First-principles data

With r2SCAN+rVV10, we obtain for amorphous Si35N33H21C11 at 2.278 g/cm³ (remark: a learned potential made the glass) an electronic dielectric constant of 4.14 and a static dielectric constant of 7.12.